First-principles data

Sr2H4SeS3 (Cm), -1% uniaxial strain along [001] by LDA => calculated E_gap 2.63 eV
HfTiS4 (hafnium titanium sulfide) (P-3m1), (0001)-plane biaxial strain: +1.2% by r²SCAN+rVV10 => calculated E_gap 0.57 eV
Rh2LaSi2P (I4/mmm) by r²SCAN => calculated E_gap 0.00 eV
Fr2NaTl3Cl6 (Amm2) by HISS+SOC => calculated E_gap 3.84 eV
LaBiCu2O2Te2 (P4mm) by HSE => calculated E_gap 0.68 eV
SrMgZnSi2 (strontium magnesium zinc silicide) (I-4m2), at the lattice parameters of SrAgZnSi2 by HSE12s => calculated E_gap 0.00 eV
Sr3La4O9 (strontium lanthanum oxide) (R32) by HSE => calculated E_gap 4.59 eV
Ta3Al5 (Fmm2) by SCAN => calculated E_gap 0.00 eV
fluorite CeO2, (110)-plane biaxial strain: -4.5% by r²SCAN0+SOC => calculated E_gap 4.58 eV; vs expt.: unstrained CeO2 (Fm-3m): band gap = 3.15 eV
MgLa2SnO6 (R-3), +0.8% uniaxial strain along [0001] by HSE => calculated E_gap 6.01 eV
Ti-Nb-Zn compound TiNbZn2 (P4/mmm), +2% [100] uniaxial strain by HSE12 => calculated E_gap 0.00 eV
HgGa4Bi4Te (mercury gallium bismuth telluride) (R3m) by HSE => calculated E_gap 0.00 eV
CsRbS2 (cesium rubidium sulfide) (Imm2) by AM05 => calculated E_gap 1.88 eV
Ga2In2STe2Se (Pm) by HSE06+D3(BJ) => calculated E_gap 1.03 eV
Ge2Sn3S7Se3 (P3m1), at the lattice parameters of Ti2Sn3S7Se3 by rVV10 (remark: doubtful: the gap is so narrow that the bands may be crossed or inverted) => calculated E_gap 0.12 eV
BP (R-3m) by QSGW => calculated E_gap 1.55 eV; vs expt.: BP (zinc blende, F-43m): band gap = 2.0 eV
Ga2Cd4AgNaSe8 (Pm) by DSH => calculated E_gap 2.27 eV
Mo-W-Ru compound Mo4WRu (P4/mmm) by optB88-vdW => calculated E_gap 0.00 eV
Sr2CaPbTe4 (strontium calcium lead telluride) (P2/m) by HSE => calculated E_gap 2.77 eV
CdZn6O7 (cadmium zinc oxide) (R3m) by GGA-PBEsol (remark: doubtful: the gap is so narrow that the bands may be crossed or inverted) => calculated E_gap 0.13 eV
Cs2TlInTe2 (cesium thallium indium telluride) (Pm), (2+2) SL by r²SCAN0 => calculated E_gap 2.35 eV
WMo3N4 (tungsten molybdenum nitride) (P-3m1) by HSE12s => calculated E_gap 0.00 eV
Zr2SSeTe2 (R3m) by HLE17 => calculated E_gap 0.67 eV
RbScO2 (rubidium scandium oxide) (P63/mmc), at a pressure of 3 GPa by TPSSh => calculated E_gap 4.56 eV